Simulation summary

Calculations on MnCuRbTe2 [I-4m2, No. 119] with r2SCAN+rVV10 yield a mass density of 5.44 g cm⁻³, a formation energy with respect to competing phases of -11 meV per atom and a cohesive energy of the solid of 3.41 eV per atom.

Calculations on Tm2AgGe3 [P6/mmm] with r2SCAN yield a mean atomic volume of 20.4 Å^3/atom.

Calculations on CoMnKP2 [P4/nmm, No. 129] with r2SCAN yield a mass density of 3.76 g cm⁻³ and a cohesive energy of the solid of 3.71 eV per atom.

With r2SCAN, we obtain for CaGeSe2 [R-3m, No. 166] a mean atomic volume of 24.6 Å^3/atom.

Calculations on Ni2Si3P [Pn-3m, No. 224] with PBE yield a mean atomic volume of 13.6 Å^3/atom.

Calculations on the (010) MoZrSi surface [Pnma, No. 62] with r2SCAN yield a vacuum work function of 3.81 eV.

Calculations on Sr2C2S [Cmme, No. 67] with r2SCAN yield a magnetic moment per atom of 0.00 μ_B/atom.

With r2SCAN+U, at 300 K with vibrations, we obtain for CsCrC2O6 [R-3, No. 148] a mean atomic volume at T = 300 K including lattice vibrations from r2SCAN with a Hubbard U correction of 13.98 Å^3/atom.

Calculations on CdLi2Si [P63/mmc, No. 194] with r2SCAN yield a mass density of 3.60 g cm⁻³, a formation energy with respect to competing phases of -9 meV per atom, a cohesive energy of the solid of 2.47 eV per atom and a total density of states (TDOS) at E_F of 0.08 per eV per atom.

With r2SCAN0, we obtain for TlB2F7 [R-3m] a mean atomic volume of 15.3 Å^3/atom.

Calculations on Al2Ag2MgTm [C2221, No. 20] with r2SCAN yield a ΔE_f of -0.28 eV per atom.

Calculations on Ru9ReV2 [R3m, No. 160] with r2SCAN yield a mean atomic volume of 13.6 Å^3/atom.

Calculations on As4S [Cmcm, No. 63] with r2SCAN yield a magnetic moment per atom of 0.00 μ_B/atom.

Calculations on MnLi4Cl6F [I-4m2, No. 119] with r2SCAN yield a mean atomic volume of 21.5 Å^3/atom.

With r2SCAN+rVV10, we obtain for MnBa2S3 [Pnma, No. 62] a ΔE_f of -2.05 eV per atom.

With PBE, we obtain for PtPd2Cs6 [P-62m, No. 189] a mean atomic volume of 44.5 Å^3/atom.

With r2SCAN+rVV10, we obtain for YAlSe3 [Pnma] a ΔE_f of -1.57 eV per atom.

With r2SCAN, we obtain for Sr2SiO6C [P21, No. 4] a ΔE_f of -2.81 eV per atom.

With r2SCAN, we obtain for V6Ge2Si [P-62m, No. 189] a shear modulus of elasticity of 75 GPa and a Young's modulus of elasticity of 186 GPa.

With r2SCAN, we obtain for Be5ZnN4 [P-3m1, No. 164] a magnetic moment per atom of 0.00 μ_B/atom.

Calculations on InF3 [R-3c] (no spin) with r2SCAN+rVV10 yield a mass density of 5.11 g cm⁻³ and a cohesive energy of the solid of 4.16 eV per atom. In the lab, InF3 (R-3c) shows a cohesive energy of 4.31 eV per atom (heats of formation). In the lab, InF3 (hexagonal, R-3c) shows a density of 4.39 g/cm³ (298 K).

Calculations on Zn2Ni3B [Immm, No. 71] with r2SCAN yield a mass density of 8.32 g cm⁻³, a formation energy with respect to competing phases of 108 meV per atom, a cohesive energy of the solid of 4.01 eV per atom and a total density of states (TDOS) at E_F of 0.49 per eV per atom.

With r2SCAN, we obtain for Ti3N [P6322, No. 182] a mass density of 4.75 g cm⁻³, a formation energy with respect to competing phases of 14 meV per atom, a cohesive energy of the solid of 5.79 eV per atom and a total density of states (TDOS) at E_F of 0.35 per eV per atom.

With r2SCAN, we obtain for IrTi2B2 [P4/mbm, No. 127] a magnetic moment per atom of 0.00 μ_B/atom.

With r2SCAN, we obtain for Ti4CN3 [Pm-3m, No. 221] a magnetic moment per atom of 0.00 μ_B/atom.

With r2SCAN+U, we obtain for Hf4Fe3BaO12 [Im-3, No. 204] a mean atomic volume of 12.3 Å^3/atom.

Calculations on TiNF [P4/nmm, No. 129] with r2SCAN yield a magnetic moment per atom of 0.00 μ_B/atom.

With r2SCAN+rVV10, we obtain for PtPoO4 [C2/c, No. 15] a magnetic moment per atom of 0.00 μ_B/atom.

With r2SCAN, we obtain for TlNi2Se2 [I4/mmm] (no spin) a mass density of 7.92 g cm⁻³, a cohesive energy of the solid of 3.58 eV per atom and a total density of states (TDOS) at E_F of 0.90 per eV per atom.

Calculations on SrSi4As2 [Cmmm, No. 65] with r2SCAN yield a mean atomic volume of 22.5 Å^3/atom.

With HSE06, we obtain for BiBa2TlTe4 [C2/m, No. 12] a calculated minimum direct energy gap of 1.45 eV.

With vdW-DF3-opt2, we obtain for GaNaS2 [C2/c, No. 15] a mean atomic volume of 21.1 Å^3/atom.